rhombohedral Co4AsP3SeS3 (R3)
functional: PBE0-1/3
C44: 147.3 GPa
frequency of the highest optical mode at Γ in the computed cell: 501.7 1/cm
mixing energy relative to Co4P4SeS3 and Co4As4SeS3 in the R3 structure: 16.53 meV/atom
polycrystalline Poisson's ratio ν (Hill average): 0.147
v_L (polycrystal): 7.480 km s⁻¹
polycrystalline shear wave velocity: 4.812 km s⁻¹